Simulation summary

Compound  Space group  System  Functional  Remark  Result
sinoite (N2OSi2)  -  antisite nitrogen on the oxygen sublattice, in its lowest form at each charge  DFT-HSE06  the supercell may bias an open shell's anisotropy; not checked against measurements  algebraically smallest eigenvalue of P_ij, the elastic dipole tensor, in the +1 charge state with E_F at the valence-band edge (positive if the crystal expands) 0.3 eV; P_2 (principal elastic dipole components ordered P_1 ≤ P_2 ≤ P_3, positive = expansive), q = +1, E_F = E_VBM 1.5 eV; largest eigenvalue of the defect force-dipole tensor at charge +1, with the Fermi level at the valence band edge (positive when the defect expands the lattice) 3.5 eV
HfO4Zr  Pc, No. 7  oxygen vacancy, an ordered alloy, in its lowest form at each charge  DFT-HSE06  not checked against measurements  lowest principal elastic dipole moment at charge 0 (positive sign: defect expands the lattice) -4.5 eV; intermediate principal elastic dipole component, charge 0 (sign convention: positive = expansive) -2.7 eV; highest principal component of the elastic dipole tensor, P_max (charge state 0, positive for expansion of the host) -0.7 eV
Si  -  cobalt interstitial paired with indium at a substitutional site, in its lowest form at each charge  DFT-r2SCAN  -  lowest principal elastic dipole moment at charge 0 (positive sign: defect expands the lattice) 6.4 eV; intermediate principal elastic dipole component, charge 0 (sign convention: positive = expansive) 6.4 eV; highest principal component of the elastic dipole tensor, P_max (charge state 0, positive for expansion of the host) 10.6 eV
monoclinic O2Zr  P21/c, No. 14  manganese interstitial, in the lowest form on its migration path  DFT-HSE06  a rival form or path lies close; the supercell may bias an open shell's anisotropy; not checked against measurements  algebraically smallest eigenvalue of P_ij, the elastic dipole tensor, in the +3 charge state with E_F at the valence-band edge (positive if the crystal expands) 1.3 eV; P_2 (principal elastic dipole components ordered P_1 ≤ P_2 ≤ P_3, positive = expansive), q = +3, E_F = E_VBM 14.8 eV; largest eigenvalue of the defect force-dipole tensor at charge +3, with the Fermi level at the valence band edge (positive when the defect expands the lattice) 19.7 eV